Q: What does hybrid DFT (HSE06) give for Rh substituting for Hf in monoclinic hafnium dioxide (charge -2, spin 1/2, about C1 symmetry, nucleus: O with 2 Hf at 1.98 Å and 1 Rh at 2.20 Å, 2.2 Å from the atom with the most spin)?
A: The principal ¹⁷O hyperfine value (smallest in size) is -45.6 MHz, the principal ¹⁷O hyperfine value (middle in size) is -46.5 MHz, the principal ¹⁷O hyperfine value (largest in size) is -94.1 MHz and the core-polarization part of the isotropic ¹⁷O hyperfine coupling is 12.7 MHz.

Task: estimate the hybrid DFT (HSE06) result for Os substituting for Al in α-aluminium oxide in R-3c, #167 (charge -2, spin 1/2, about C1 symmetry, nucleus: O with 4 Al at 1.84 to 2.01 Å, 3.2 Å from the atom with the most spin) (remark: this charge is never the stable one).
Answer: principal ¹⁷O hyperfine value (smallest in size) -6.12 MHz, principal ¹⁷O hyperfine value (middle in size) -6.22 MHz, principal ¹⁷O hyperfine value (largest in size) -8.55 MHz and core-polarization part of the isotropic ¹⁷O hyperfine coupling 0.28 MHz

Q: What does hybrid DFT (HSE06) give for Nb on Zr's site next to Y on Zr's site in monoclinic ZrO2 in P21/c (charge -1, spin 1/2, about C1 symmetry, nucleus: O with 1 Zr at 2.01 Å, 1 Nb at 2.03 Å and 1 Y at 2.29 Å, 2.03 Å from the atom with the most spin)?
A: The principal ¹⁷O hyperfine value (smallest in size) is -4.65 MHz, the principal ¹⁷O hyperfine value (middle in size) is 7.25 MHz, the principal ¹⁷O hyperfine value (largest in size) is 8.29 MHz and the core-polarization part of the isotropic ¹⁷O hyperfine coupling is 1.39 MHz.

Q: What does hybrid DFT (HSE06) give for C on O's site next to Ti on Hf's site in HfZrO4 in Pc (polar orthorhombic phase, Hf and Zr in alternate (001) planes, charge -1, spin 1/2, on the O site with 2 Hf and 1 Zr at a mean 2.11 Å, about C1 symmetry, nucleus: O with 2 Zr at 2.03 to 2.15 Å and 1 Hf at 2.11 Å, 2.93 Å from the atom with the most spin) (remark: this charge is never the stable one)?
A: The principal ¹⁷O hyperfine value (smallest in size) is -5.91 MHz, the principal ¹⁷O hyperfine value (middle in size) is -5.94 MHz, the principal ¹⁷O hyperfine value (largest in size) is -14.1 MHz and the core-polarization part of the isotropic ¹⁷O hyperfine coupling is 2.02 MHz.